Computed values

Compound  Symmetry  Case  Functional  Remark  Result  experiment
zinc-blende AlP  F-43m  +1.6% biaxial strain in the (110) plane, other dimensions held  MACE-MPA-0 (machine-learned potential)  -  strain-induced change in total energy 7.339 meV per atom; avg. in-plane stress (+ = tension) 3.455 GPa  -
cinnabar (HgS)  P3221  -3% biaxial strain in the (0001) plane  GW (G₀W₀@PBE)  -  computed smallest direct gap 1.698 eV  unstrained HgS (cinnabar (alpha), P3121): band gap = 2.1 eV (direct)
rhombohedral Li2N6NbOs  R-3  on the lattice of Li2NbOsO6  DFT-PBEsol  -  computed bandgap 0.00 eV  -
tetragonal ordered Sn0.5Ge0.5O  P4/nmm  +1.6% biaxial strain in the (001) plane, other dimensions held  DFT (LDA)  doubtful  harmonic mean of the directional hole effective masses 0.695 mₑ  -
PtIrGeSi  Pmn21  +1% uniaxial strain along [010]  DFT-PBEsol  -  density of electronic states g(E) within roughly 0.2 eV on either side of the Fermi level 0.157 states/eV per atom; strain-induced change in total energy 1.281 meV per atom; uniaxial stress (+ tensile, − compressive) 2.784 GPa  -
monoclinic As2GaIn3P2  Cm  -  DFT-PBEsol  -  a 13.78 Å; cell length b 4.154 Å; c-axis lattice parameter 7.186 Å; mass per unit volume 5.133 g/cm³; avg. NN distance rNN 2.477 Å; lattice angle β of the conventional cell 99.92 degrees  -
cubic CdLi2Pb  Fm-3m  -  DFT-r2SCAN  -  density of electronic states g(E) within roughly 0.2 eV on either side of the Fermi level 0.322 states/eV per atom; Fermi-surface average of vF 10.70 10⁵ m/s  -
hexagonal Al2C2Cd3Si3  P-6m2  at 3 GPa  DFT-r2SCAN  -  mean atomic volume 17.3 Å3/atom  -
monoclinic AlN3ScY  C2/m  +2.4% uniaxial strain along [001]  DFT-PBE  -  harmonic mean of the directional hole effective masses 0.435 mₑ; strain-induced change in total energy 2.003 meV per atom; uniaxial stress (+ tensile, − compressive) 2.177 GPa  -
rhombohedral BiLi7O6  R3  -  PET-OMat-S (machine-learned potential)  -  mean atomic volume 10.2 Å3/atom  -
SSeTi  -  nanosheet, on the lattice of SnSSe  DFT (LDA)  -  computed smallest direct gap 0.253 eV  -
tetragonal CoNi3Pt4  P4mm  -  PET-OMat-S (machine-learned potential)  -  incompressibility 203 GPa  -
orthorhombic HfN3Nb2  Immm  -  DFT-PBE  -  density of electronic states g(E) within roughly 0.2 eV on either side of the Fermi level 0.312 states/eV per atom  -
cubic Ba2O6TiZr  Fm-3m  -0.5% uniaxial strain along [110]  DFT (LDA)  -  mass per unit volume 6.410 g/cm³; avg. NN distance rNN 2.150 Å; shortest O–neighbor distance in the first coordination shell 1.959 Å; longest O bond length in the first coordination shell 2.084 Å; ⟨ε⊥⟩ 0.129 %  -
tetragonal BaHf2O6Sr  P4/mmm  P4/mmm order with 67% unlike pairs  PET-OMAD-S+D3(BJ) (machine-learned potential)  -  mean atomic volume 13.8 Å3/atom  -
FePt3  P4/mmm  at 3 GPa  RPBE  -  net magnetization 0.00 μB/atom  FePt3 (disordered fcc, Fm-3m) at ambient pressure: saturation moment per atom = 1 μB (disordered by cold working, low temperature)